Computed values

compound; space group; case; theory; result
HfSi2O6; C222; at 2 GPa; DFT (PBEsol); "a 5.156 angstrom; unit cell dimension b 9.748 angstrom; lattice parameter c 5.957 angstrom; ρ 3.668 g/cm³; avg. NN distance r_NN 1.650 angstrom; mean bond length between the Hf site and its 4 nearest neighbours 1.920 angstrom"
W2MoSe6; -; sheet, on the lattice of W2MoS6; DFT (PBEsol); E_vac − E_VBM 5.10 eV